First-principles data

TiN(100) (clean surface), reaction C2H5S* + H2 → C2H6S + H* at a full inhibitor layer of diethyl sulfide (bound by Et2S → C2H5S* + C2H5*; 2.2 per nm²), 1.78 nm² surface unit cell by r2SCAN+rVV10 (remark: this method missed its lab check on layers' densities and losses) → activation energy from the adsorbed state 0.57 eV, ΔE‡ relative to the separated reactants 0.43 eV, final-state energy with products adsorbed, relative to reactants at infinite separation 0.40 eV, reaction energy between isolated reactants and isolated products 1.62 eV, product desorption energy 1.22 eV
OH-terminated monoclinic HfO2(-111) (2.3 terminal and 2.3 bridging OH nm⁻²), reaction O-H* + HfCp(NMe2)3 → O-Hf(NMe2)3* + CpH (HfCp(NMe2)3 = (cyclopentadienyl)tris(dimethylamido)hafnium), 1.31 nm² slab cell, gas phase at 10 Pa by transition-state theory on rev-vdW-DF2//r2SCAN+rVV10 (remark: this method missed its lab check on sticking probabilities; a lower path may exist; with estimated vibrations) → log10 of the rate constant from the adsorbed state in s⁻¹ at 250 °C 5.4